First-principles data

Formula	System	Functional	Remark	Average position of the lowest minority-spin Mn d state in the conduction band above E_VBM [eV]	E_min(Mn d, minority spin, CB) − E_VBM [eV]	top of the lowest Mn d level for minority spin inside the conduction band, VBM-referenced [eV]	Electron filling of the lowest spin-minority Mn d-derived level in the conduction band [%]	PDOS weight on Mn of the lowest minority-spin Mn-d conduction-band level [%]
SnO2 (P42/mnm) heavily doped with Mn to 1.1×10²¹ cm⁻³ (4.17% substitution of Sn)	periodically doped with neutral impurities, r2SCAN cell parameters from before doping, excluding SOC	TASK on r2SCAN geometries	not checked against measurements	3.59	3.32	3.77	0.0	87